R-3c InF3(01-12) on P-4m2 AlGaAs2(100) [zincblende (110)] was studied in r2SCAN+rVV10 with HSE06 band edges, where its valence band offset Ev(InF3) − Ev(AlGaAs2) equals -5.60 eV and its conduction band offset Ec(InF3) − Ec(AlGaAs2) equals -0.911 eV.
R3m InSe(0001) on F-43m BAs(110), coincidence cell 3 was studied in r2SCAN+rVV10 with HSE06 band edges, where its valence band offset Ev(InSe) − Ev(BAs) equals -0.162 eV and its conduction band offset Ec(InSe) − Ec(BAs) equals -0.793 eV.
F-43m SiC(110) on Fm-3m SrS(100), coincidence cell 2 was studied in r2SCAN+rVV10 with HSE06 band edges, where its valence band offset Ev(SiC) − Ev(SrS) equals 0.527 eV and its conduction band offset Ec(SiC) − Ec(SrS) equals -0.665 eV.
R-3m CdCl2(0001) on F-43m GaAs(111)B was studied in r2SCAN+rVV10 with HSE06 band edges, where its valence band offset Ev(CdCl2) − Ev(GaAs) equals -4.39 eV and its conduction band offset Ec(CdCl2) − Ec(GaAs) equals -0.832 eV.
Within r2SCAN+rVV10 with HSE06 band edges, P3_121 BiPO4(0001) on P6_3/mmc MoTe2(0001), coincidence cell 2 is found to have a valence band offset Ev(BiPO4) − Ev(MoTe2) of -2.59 eV and a conduction band offset Ec(BiPO4) − Ec(MoTe2) of 1.28 eV.
Pnma GeSe(100) on C2/c Lu2SiO5(11-1) was studied in r2SCAN+rVV10 with HSE06 band edges, where its valence band offset Ev(GeSe) − Ev(Lu2SiO5) equals 3.53 eV and its conduction band offset Ec(GeSe) − Ec(Lu2SiO5) equals -1.65 eV.
Within r2SCAN+rVV10 with HSE06 band edges, P63mc CdBr2(0001) [4H polytype] on R-3m Ge4As2Te7(0001) is found to have a valence band offset Ev(CdBr2) − Ev(Ge4As2Te7) of -3.41 eV and a conduction band offset Ec(CdBr2) − Ec(Ge4As2Te7) of 0.313 eV.
P4/mbm RbAlF4(001) on P2/c InTaO4(110), coincidence cell 2 was studied in r2SCAN+rVV10 with HSE06 band edges, where its valence band offset Ev(RbAlF4) − Ev(InTaO4) equals -0.552 eV and its conduction band offset Ec(RbAlF4) − Ec(InTaO4) equals 3.75 eV.
Within r2SCAN+rVV10 with HSE06 band edges, P6_3/mmc GaS(0001) on Fm-3m GeTe(100) is found to have a valence band offset Ev(GaS) − Ev(GeTe) of -1.74 eV and a conduction band offset Ec(GaS) − Ec(GeTe) of 0.261 eV.
F-43m GaAs(100) on Cmcm BaZnOS(010) was studied in r2SCAN+rVV10 with HSE06 band edges, where its valence band offset Ev(GaAs) − Ev(BaZnOS) equals 1.94 eV and its conduction band offset Ec(GaAs) − Ec(BaZnOS) equals -0.134 eV.
Cmcm Ta3N5(001) on I4_1/amd TiO2(101) was studied in r2SCAN+rVV10 with HSE06 band edges, where its valence band offset Ev(Ta3N5) − Ev(TiO2) equals 1.87 eV and its conduction band offset Ec(Ta3N5) − Ec(TiO2) equals 0.509 eV.
Within r2SCAN+rVV10 with HSE06 band edges, P-3m1 ZrSe2(0001) on P3221 SiO2(01-11) is found to have a valence band offset Ev(ZrSe2) − Ev(SiO2) of 3.75 eV and a conduction band offset Ec(ZrSe2) − Ec(SiO2) of -3.27 eV.
Within r2SCAN+rVV10 with HSE06 band edges, Fm-3m Xe(110) on F-43m BAs(110), coincidence cell 2 is found to have a valence band offset Ev(Xe) − Ev(BAs) of -2.63 eV and a conduction band offset Ec(Xe) − Ec(BAs) of 2.59 eV.
Within r2SCAN+rVV10 with HSE06 band edges, P3m1 CuScS2(11-20) on P4/nmm LaCuOS(001) is found to have a valence band offset Ev(CuScS2) − Ev(LaCuOS) of -0.0715 eV and a conduction band offset Ec(CuScS2) − Ec(LaCuOS) of -1.08 eV.
Within r2SCAN+rVV10 with HSE06 band edges, I-4 ZnIn2Te4(100) on P42/mnm FeGa3(001) is found to have a valence band offset Ev(ZnIn2Te4) − Ev(FeGa3) of -0.000794 eV and a conduction band offset Ec(ZnIn2Te4) − Ec(FeGa3) of 0.524 eV.
Within r2SCAN+rVV10 with HSE06 band edges, Pbca HfO2(001) on R-3c Al2O3(01-12) is found to have a valence band offset Ev(HfO2) − Ev(Al2O3) of 0.210 eV and a conduction band offset Ec(HfO2) − Ec(Al2O3) of -1.98 eV.
Within r2SCAN+rVV10 with HSE06 band edges, F-43m CdTe(110) on Pnna GeAsSe(001) is found to have a valence band offset Ev(CdTe) − Ev(GeAsSe) of 0.529 eV and a conduction band offset Ec(CdTe) − Ec(GeAsSe) of -0.457 eV.
P4_2/mnm SnO2(101) on P-31m BaSb2O6(11-20) was studied in r2SCAN+rVV10 with HSE06 band edges, where its valence band offset Ev(SnO2) − Ev(BaSb2O6) equals 1.14 eV and its conduction band offset Ec(SnO2) − Ec(BaSb2O6) equals -0.875 eV.
Fm-3m KF(100) on Fm-3m LiBr(100), coincidence cell 2 was studied in r2SCAN+rVV10 with HSE06 band edges, where its valence band offset Ev(KF) − Ev(LiBr) equals -2.00 eV and its conduction band offset Ec(KF) − Ec(LiBr) equals 0.269 eV.
Within r2SCAN+rVV10 with HSE06 band edges, Fm-3m PbTe(100) on P-4m2 Si3Ge(112) [diamond structure (110)], fit 2 is found to have a valence band offset Ev(PbTe) − Ev(Si3Ge) of -0.351 eV and a conduction band offset Ec(PbTe) − Ec(Si3Ge) of -0.791 eV.
Within r2SCAN+rVV10 with HSE06 band edges, P2_1/c HfO2(11-1) on F-43m CdTe(100) is found to have a valence band offset Ev(HfO2) − Ev(CdTe) of -3.21 eV and a conduction band offset Ec(HfO2) − Ec(CdTe) of 1.17 eV.
Within r2SCAN+rVV10 with HSE06 band edges, Fdd2 Sr3P4(010) on I4/mmm Ba2ZrO4(001), coincidence cell 2 is found to have a valence band offset Ev(Sr3P4) − Ev(Ba2ZrO4) of 1.82 eV and a conduction band offset Ec(Sr3P4) − Ec(Ba2ZrO4) of -1.29 eV.
Within r2SCAN+rVV10 with HSE06 band edges, Pnma SrZrO3(010) on Cmce LaOS(201) is found to have a valence band offset Ev(SrZrO3) − Ev(LaOS) of -2.67 eV and a conduction band offset Ec(SrZrO3) − Ec(LaOS) of 0.122 eV.
P2_1/c La2Si2O7(001) on P4_2/mnm MgF2(101) was studied in r2SCAN+rVV10 with HSE06 band edges, where its valence band offset Ev(La2Si2O7) − Ev(MgF2) equals 2.96 eV and its conduction band offset Ec(La2Si2O7) − Ec(MgF2) equals 0.282 eV.
P6_3mc CdSe(10-10) on F-43m InSb(110) was studied in r2SCAN+rVV10 with HSE06 band edges, where its valence band offset Ev(CdSe) − Ev(InSb) equals -1.24 eV and its conduction band offset Ec(CdSe) − Ec(InSb) equals 0.126 eV.
Within r2SCAN+rVV10 with HSE06 band edges, C2/c Bi2Se3O10(110) on Fd-3m Si(100), coincidence cell 2 is found to have a valence band offset Ev(Bi2Se3O10) − Ev(Si) of -3.01 eV and a conduction band offset Ec(Bi2Se3O10) − Ec(Si) of 0.566 eV.
R-3m KDyS2(0001) on Cmcm AgCuS(100) was studied in r2SCAN+rVV10 with HSE06 band edges (remark: 4f levels left out), where its valence band offset Ev(KDyS2) − Ev(AgCuS) equals -0.138 eV and its conduction band offset Ec(KDyS2) − Ec(AgCuS) equals 1.89 eV.
R-3m Ca2PI(10-14) on P4mm BaTiO3(100) was studied in r2SCAN+rVV10 with HSE06 band edges, where its valence band offset Ev(Ca2PI) − Ev(BaTiO3) equals 3.08 eV and its conduction band offset Ec(Ca2PI) − Ec(BaTiO3) equals 2.13 eV.
C2/m SrBi2O4(100) on F-43m YNiSb(110) was studied in r2SCAN+rVV10 with HSE06 band edges, where its valence band offset Ev(SrBi2O4) − Ev(YNiSb) equals -2.86 eV and its conduction band offset Ec(SrBi2O4) − Ec(YNiSb) equals 0.270 eV.
Pm-3m BaZrO3(110) on I4/mcm BaTe2(101) was studied in r2SCAN+rVV10 with HSE06 band edges, where its valence band offset Ev(BaZrO3) − Ev(BaTe2) equals -2.48 eV and its conduction band offset Ec(BaZrO3) − Ec(BaTe2) equals 1.12 eV.
P4_2/mnm GeO2(110) on Fm-3m LaN(100), coincidence cell 2 was studied in r2SCAN+rVV10 with HSE06 band edges, where its valence band offset Ev(GeO2) − Ev(LaN) equals -2.97 eV and its conduction band offset Ec(GeO2) − Ec(LaN) equals 0.138 eV.
Within r2SCAN+rVV10 with HSE06 band edges, P6_3/mmc MoSe2(0001) on F-43m CdS(110) is found to have a valence band offset Ev(MoSe2) − Ev(CdS) of 1.02 eV and a conduction band offset Ec(MoSe2) − Ec(CdS) of 0.308 eV.